Calculated properties

Formula  Symmetry  System  Theory  Volume [Å³/atom]
orthorhombic Li4C2PN3  Amm2  -1.2% uniaxial strain along [001]  PET-OMAD-S (machine-learned potential)  14.3
orthorhombic W2ThLaB8  Amm2  +0.75% biaxial strain in the (001) plane  r²SCAN+D3(BJ)-ATM+SOC  11.5
tetragonal TiZrPb2O6  P4/mmm  -  PBE  13.6
double perovskite FeCrLa2O6  R-3  +1.5% uniaxial strain along [1-100]  PBEsol  11.7
cubic AlRuMnTa  F-43m  -0.5% biaxial strain in the (001) plane  PET-OMat-S (machine-learned potential)  14.1
trigonal Al2Ti8C3N3  P-3m1  -  PBE  11.8
rhombohedral Ti3WHfC5  R3m  -1% biaxial strain in the (0001) plane  PBEsol  10.3
rhombohedral In2AlScO6  R3  -4.5% uniaxial strain along [0001]  PET-OMAD-S (machine-learned potential)  11.0
orthorhombic ordered Cd0.5Zn0.5O  Pmc2_1  +1% uniaxial strain along [001]  PBE  14.5
tetragonal ZnAuLa2  P4/mmm  +2.4% biaxial strain in the (001) plane  PBE  27.4
monoclinic SeS2  C2  -  PBE+D3(BJ)  23.8
Na3CuI4  R-3m  at 0.5 GPa  MACE-MPA-0 (machine-learned potential)  30.7